Simulation summary

transition-state theory on r2SCAN+rVV10 predicts that one adsorbed Cu atom at an A-type step (square microfacet) of Cu(111) with an alternating Cu–Si step edge (remark: this method missed its lab check on barriers; the added element's arrangement is assumed; only a scale, as the barrier is under 3 kT) has a per-path rate constant for adatom hopping on the terrace at 250 °C of 2.3e+11 s⁻¹ and a per-path rate constant for adatom hopping on the terrace at 400 °C of 3.8e+11 s⁻¹.
transition-state theory on r2SCAN+rVV10 predicts that a single Ir adatom at a B step (with a triangular microfacet), with Al in every second site of its edge, of Ir(111) (remark: this method missed its lab check on barriers; the adatom is metastable, as it's lower once it enters or rearranges the surface; the added element's arrangement is assumed) has a per-path rate constant for adatom hopping on the terrace at 25 °C of 1.4e+07 s⁻¹, a per-path rate constant for adatom hopping on the terrace at 100 °C of 1.5e+08 s⁻¹, a per-path rate constant for adatom hopping on the terrace at 250 °C of 2.4e+09 s⁻¹ and a per-path rate constant for adatom hopping on the terrace at 400 °C of 1.1e+10 s⁻¹.
transition-state theory on PBEsol predicts that a single Ru adatom at an A step (with a square microfacet) of Rh(111) (remark: the same calculation in r2SCAN+rVV10 missed its lab check on barriers; functionals disagree on its spin) has a per-path rate constant for adatom hopping on the terrace at 25 °C of 6.9e+07 s⁻¹, a per-path rate constant for adatom hopping on the terrace at 100 °C of 6.2e+08 s⁻¹, a per-path rate constant for adatom hopping on the terrace at 250 °C of 7.7e+09 s⁻¹ and a per-path rate constant for adatom hopping on the terrace at 400 °C of 3.1e+10 s⁻¹.